DFT results

DFT-r2SCAN predicts that EuNiH3 in Pm-3m has a Vzz(Eu) of 0.00 ×10²¹ V/m², a Vzz(Ni) of 0.00 ×10²¹ V/m², a Vzz(H) of 0.21 ×10²¹ V/m², a quadrupole asymmetry parameter for hydrogen of 0.00, a modulus of the hydrogen nuclear quadrupole coupling e²Qq/h of 0.015 MHz and a highest zero-field quadrupole resonance frequency of the H nuclei of 0.011 MHz.